Calculated properties

According to GGA-PBEsol, Cr4C3N [Pm-3m] (on the lattice of Nb4C3N) has a density of electronic states g(E) within roughly 0.2 eV on either side of the Fermi level of 0.535 states/eV per atom, a spin polarisation of the electronic states near the Fermi level of 57.09 % and a maximum local spin moment of 2.401 Bohr magnetons.
At the MS2 level, 1T-tantalum(IV) selenide [P-3m1] shows a density of electronic states g(E) within roughly 0.2 eV on either side of the Fermi level of 0.474 states/eV per atom and an average Fermi velocity of 5.749 10⁵ m/s.
According to LDA, Sn2AsI [R-3m] (remark: doubtful) has a density of electronic states g(E) within roughly 0.2 eV on either side of the Fermi level of 0.130 states/eV per atom.
At the GGA-PBE level, beta-elemental tin [I41/amd] (+1.5% biaxial strain in the (001) plane) shows a density of electronic states g(E) within roughly 0.2 eV on either side of the Fermi level of 0.517 states/eV per atom, an average Fermi velocity of 12.27 10⁵ m/s, a strain energy of 3.254 meV atom⁻¹ and a mean in-plane stress (negative in compression) of 1.252 GPa.
According to GGA-PBE, VHI [P63/mmc] has a density of electronic states g(E) within roughly 0.2 eV on either side of the Fermi level of 1.244 states/eV per atom, a spin polarisation of the electronic states near the Fermi level of 100 % and a maximum local spin moment of 2.467 Bohr magnetons.
According to GGA-PBE, A15 V3Rh (remark: doubtful) has a density of electronic states g(E) within roughly 0.2 eV on either side of the Fermi level of 0.787 states/eV per atom.
At the r²SCAN level, ordered Hf0.4Ti0.6N [I4/mmm] (+2.25% uniaxial strain along [100], other dimensions held) shows a density of electronic states g(E) within roughly 0.2 eV on either side of the Fermi level of 0.374 states/eV per atom.
According to vdW-DF-C09, AlBAs2 [P-6m2] (remark: doubtful) has a density of electronic states g(E) within roughly 0.2 eV on either side of the Fermi level of 0.083 states/eV per atom.
At the LDA level, YScPb [I4/mmm] (on the lattice of YScGe) shows a density of electronic states g(E) within roughly 0.2 eV on either side of the Fermi level of 1.228 states/eV per atom.
At the GGA-PBE level, Co3NiSi4 [R3] (+1.5% uniaxial strain along [1-100]) shows a density of electronic states g(E) within roughly 0.2 eV on either side of the Fermi level of 0.402 states/eV per atom, a strain energy of 2.063 meV atom⁻¹ and a σ_uniaxial (tensile > 0) of 4.002 GPa.
At the PBEsol+U level, cubic PrO2 shows a density of electronic states g(E) within roughly 0.2 eV on either side of the Fermi level of 1.142 states/eV per atom, an average Fermi velocity of 1.320 10⁵ m/s, a spin polarisation of the electronic states near the Fermi level of 100 % and a maximum local spin moment of 1.504 Bohr magnetons. In experiments on PrO2 (Fm-3m), the ordered moment is 0.6 μB (for Pr, low temperature, approximate value).
According to revPBE, HfN [P63/mmc] has a density of electronic states g(E) within roughly 0.2 eV on either side of the Fermi level of 0.268 states/eV per atom.
At the r²SCAN level, ordered In0.75Ga0.25 [Cmmm] (at 4 GPa) shows a density of electronic states g(E) within roughly 0.2 eV on either side of the Fermi level of 0.395 states/eV per atom.
At the LDA level, MoHfTe4 [P-6m2] shows a density of electronic states g(E) within roughly 0.2 eV on either side of the Fermi level of 0.308 states/eV per atom.
According to GGA-PBEsol, La2CuAl [P4/mmm] has a density of electronic states g(E) within roughly 0.2 eV on either side of the Fermi level of 0.884 states/eV per atom and an average Fermi velocity of 3.193 10⁵ m/s.
At the LDA level, ordered RuCl1.5I1.5 [Amm2] shows a density of electronic states g(E) within roughly 0.2 eV on either side of the Fermi level of 0.701 states/eV per atom.
According to GGA-PBE, ordered Si0.5Ge0.25Sn0.25 [Pmma] (+1.6% uniaxial strain along [100]) has a density of electronic states g(E) within roughly 0.2 eV on either side of the Fermi level of 0.080 states/eV per atom, a strain energy of 1.476 meV atom⁻¹ and a σ_uniaxial (tensile > 0) of 1.416 GPa.
At the r²SCAN level, TaCr2CN2 [Amm2] shows a density of electronic states g(E) within roughly 0.2 eV on either side of the Fermi level of 0.227 states/eV per atom, a spin polarisation of the electronic states near the Fermi level of 46.95 % and a maximum local spin moment of 0.641 Bohr magnetons.
According to GGA-PBE, ZrTi3Si2Ge2 [Pmm2] has a density of electronic states g(E) within roughly 0.2 eV on either side of the Fermi level of 0.499 states/eV per atom.
According to r²SCAN, Ba2RuNbO6 [P4/mmm] (+2.4% biaxial strain in the (110) plane) has a density of electronic states g(E) within roughly 0.2 eV on either side of the Fermi level of 0.207 states/eV per atom.
At the GGA-PBE level, MnAuAl4 [I422] (-0.75% uniaxial strain along [001]) shows a density of electronic states g(E) within roughly 0.2 eV on either side of the Fermi level of 0.375 states/eV per atom, a spin polarisation of the electronic states near the Fermi level of 7.77 %, a maximum local spin moment of 2.250 Bohr magnetons and a σ_uniaxial (tensile > 0) of -1.115 GPa.
At the TPSS level, LiVO2 [R3m] (remark: doubtful) shows a density of electronic states g(E) within roughly 0.2 eV on either side of the Fermi level of 0.537 states/eV per atom and an average Fermi velocity of 2.708 10⁵ m/s.
At the r²SCAN level, CsCl-type LaMg shows a density of electronic states g(E) within roughly 0.2 eV on either side of the Fermi level of 1.035 states/eV per atom and an average Fermi velocity of 3.513 10⁵ m/s.
According to GGA-PBE, AuAgIn [P63/mmc] has a density of electronic states g(E) within roughly 0.2 eV on either side of the Fermi level of 0.224 states/eV per atom.
At the PBE+D3(BJ) level, ReMoS2Te2 [P3m1] shows a density of electronic states g(E) within roughly 0.2 eV on either side of the Fermi level of 0.430 states/eV per atom, a G_VRH of 40.34 GPa, a modulus of elasticity (Hill average) of 98.31 GPa, a second-order elastic constant C11 of 157.0 GPa, a second-order elastic constant C12 of 30.33 GPa and a second-order elastic constant C13 of 25.99 GPa.
At the LDA level, CdMnTe2 [P-3m1] (-1% uniaxial strain along [0001]) (remark: doubtful) shows a density of electronic states g(E) within roughly 0.2 eV on either side of the Fermi level of 0.703 states/eV per atom.
According to LDA, ThFe2 [Fd-3m] (at 12 GPa) has a density of electronic states g(E) within roughly 0.2 eV on either side of the Fermi level of 1.590 states/eV per atom, a spin polarisation of the electronic states near the Fermi level of -47.29 % and a maximum local spin moment of 1.350 Bohr magnetons.
According to LDA, Sc6CoTe2 [P-62m] (-1% uniaxial strain along [0001]) has a density of electronic states g(E) within roughly 0.2 eV on either side of the Fermi level of 1.257 states/eV per atom.
At the LDA (VWN) level, ordered NiGe0.25Si0.75 [R3] shows a density of electronic states g(E) within roughly 0.2 eV on either side of the Fermi level of 0.357 states/eV per atom.
At the r²SCAN level, Ta2Cr2TiC5 [I4/mmm] (on the lattice of Ta2W2TiC5) shows a density of electronic states g(E) within roughly 0.2 eV on either side of the Fermi level of 0.365 states/eV per atom, a spin polarisation of the electronic states near the Fermi level of 57.49 % and a maximum local spin moment of 2.533 Bohr magnetons.
According to GGA-PBEsol, CdNaO2 [P4/mmm] has a density of electronic states g(E) within roughly 0.2 eV on either side of the Fermi level of 1.007 states/eV per atom, an average Fermi velocity of 1.916 10⁵ m/s, a G_VRH of 42.66 GPa, a modulus of elasticity (Hill average) of 112.3 GPa, a second-order elastic constant C11 of 148.9 GPa and a second-order elastic constant C12 of 104.0 GPa.
At the LAK level, rock-salt aluminium arsenide [Fm-3m] (+1.5% biaxial strain in the (001) plane) shows a density of electronic states g(E) within roughly 0.2 eV on either side of the Fermi level of 0.367 states/eV per atom, an average Fermi velocity of 7.262 10⁵ m/s, a strain energy of 5.109 meV atom⁻¹ and a mean in-plane stress (negative in compression) of 2.839 GPa.